Computed values

Sn2Si4GeC (space group Pm), at 3 GPa / PBEsol / volume 20.0 Å³ per atom
Ti2CuAl (space group Pmmm) / r2SCAN / volume 15.0 Å³ per atom
Mn1 Pd9 W2 (space group P4/mmm, No. 123) / r²SCAN+rVV10 / net spin moment 0.60 μ_B/atom
Bi1 Na2 Te4 Y1 (space group P2/m, No. 10) / PBEsol (remark: doubtful) / average electron effective mass 0.19 m_0
Ge1 Rh5 (space group C2/m, No. 12), (001) in-plane biaxial strain of +3% / rSCAN / density of states within about 0.2 eV of the Fermi energy 1.210 states/eV per atom
Al1 Co1 Ru1 Zr1 (space group F$\bar{4}$3m, No. 216) / PBEsol / C$_{44}$ 93.74 GPa / ν$_{VRH}$ 0.286 / longitudinal wave speed c$_{L}$ in a polycrystal 6.349 km s⁻¹ / transverse acoustic velocity v$_{T}$ in polycrystalline form 3.477 km s⁻¹ / θ$_{D}$ from elastic constants 475.6 K
ZrTiTa2N4 (space group Pmm2), +2% biaxial strain in the (001) plane, other dimensions held / LDA / density of states within about 0.2 eV of the Fermi energy 0.369 states/eV per atom
Ag3 Ga2 In1 Se6 (space group I$\bar{4}$, No. 82) / HSE06 / theoretical E$_{g}$ 1.24 eV